Crystal; Symmetry; System; Method; Remark; Highest phonon wavenumber at q = 0 (without LO–TO splitting) [cm^-1]
IrSn2; Fm-3m, cubic; -; DFT-r2SCAN; without LO-TO splitting; 150
W2MoN3; P-6m2; -; DFT-r2SCAN; without LO-TO splitting; 502
PdFe; P4/mmm, tetragonal; in the NiFe lattice; DFT-PBE; without LO-TO splitting; 349
InBSCl4; F-43m, cubic; -; DFT-PBE; without LO-TO splitting; 656
CaZnO2; P-4m2, tetragonal; -; rigid-ion Morse (force field); without LO-TO splitting; 585
ThRh2Si2; I4/mmm, tetragonal; +1.2% (100) biaxial strain; PET-OMat-S (machine-learned potential); without LO-TO splitting; 366
BaTe2 (barium ditelluride); I4/mcm, tetragonal; -1% (001) biaxial strain; DFT-r2SCAN; without LO-TO splitting; 181
cubic tungstic oxide; -; -; DFT-PBE; without LO-TO splitting; 548
Li2MgGeO4; C2/m; -; DFT-PBEsol; without LO-TO splitting; 612
PbHgZnTe3; P3m1, trigonal; -; PET-OMAD-S (machine-learned potential); without LO-TO splitting; 167
Ta2Nb2VN5; Imm2, orthorhombic; -; PET-OMAD-S (machine-learned potential); without LO-TO splitting; 631
CSiO4; F-43m, cubic; -; DFT-r2SCAN; without LO-TO splitting; 1329
ZrS2 (zirconium(IV) sulfide); -; two-dimensional (2D) nanosheet; GFN1-xTB (tight binding); without LO-TO splitting; 283
YTe; P-6m2; +2.25% biaxial strain in the (0001) plane, other dimensions held; DFT-PBE; without LO-TO splitting; 157
FeCoNi2; F-43m, cubic; -; EAM (force field); without LO-TO splitting; 276
Na2ZrMoO6; R3; -; PET-MAD-S 1.6+D3(BJ) (machine-learned potential); without LO-TO splitting; 887